Calculated properties

When a near-interfacial (V_O + 2 H) defect in the a-Al2O3/bixbyite In2O3(001) heterostructure (4.7 Å into the bixbyite In2O3 from interface 1) is calculated with DFT (r2SCAN) (remark: one site in one model; not checked against measurements), the binding energy (positive if bound) relative to 2 separate atoms of interstitial H 7.3 Å into the bixbyite In2O3 (Fermi level at the CBM of bixbyite In2O3) is -0.08 eV.